DFT results

We ran RPBE on an interstitial nitrogen atom paired with a tantalum vacancy in tantalum metal (Ta) (#229) (remark: not checked against measurements) and found that its relative formation energy of N (most stable site = 0) is 2.54 eV.
We ran r²SCAN on interstitial N next to a vacancy of Al in Al3Lu (Pm-3m) (remark: not checked against measurements) and found that its defect formation energy relative to the lowest-energy N site at the Al-rich limit where a native defect becomes spontaneous is 1.36 eV, its defect formation energy relative to the lowest-energy N site at the Lu-rich limit where a native defect becomes spontaneous is 0.00 eV and its relative formation energy of N (most stable site = 0) at chemical potentials midway between the two limits is 0.49 eV.
We ran GGA-PBEsol on an interstitial nitrogen atom paired with a vacancy on the aluminum sublattice in Al6Re (#63) (vacancy on the 8g Al site, in a hole beside the vacant site) (remark: not checked against measurements) and found that its defect formation energy relative to the lowest-energy N site at the Al-rich limit where a native defect becomes spontaneous is 2.45 eV, its defect formation energy relative to the lowest-energy N site at the Re-rich limit where a native defect becomes spontaneous is 1.91 eV and its relative formation energy of N (most stable site = 0) at chemical potentials midway between the two limits is 2.12 eV.
We ran r²SCAN on N at a vacancy of Ni near Ni on Al's site in nickel monoaluminide (NiAl) (#221) (remark: not checked against measurements) and found that its defect formation energy relative to the lowest-energy N site at the Ni-rich limit where a native defect becomes spontaneous is 0.00 eV, its defect formation energy relative to the lowest-energy N site at the Al-rich limit where a native defect becomes spontaneous is 2.01 eV and its relative formation energy of N (most stable site = 0) at chemical potentials midway between the two limits is 0.99 eV.